Computed values

Q: What does LAK on r2SCAN geometries give for an O atom (of a hydroxyl; neighbours Ga at 1.88 Å (which has 4 O), Zn at 2.06 Å (5 O); H at 0.992 Å; 0.99 Å from the defect) at interstitial H (charge +1; as a hydroxyl; nearest metals Zn at 2.3 Å, Ga at 2.4 Å, Zn at 2.8 Å, In at 3.0 Å and Ga at 3.1 Å) in amorphous InGaZnO₄ (a-InGaZnO₄) (remark: such values missed their lab check; a learned potential made the glass; the structure isn't a minimum in HSE06; includes a lasting rearrangement of the glass)?
A: The nuclear quadrupole coupling constant C_Q of ¹⁷O is -4.92 MHz and the η (EFG) is 0.49.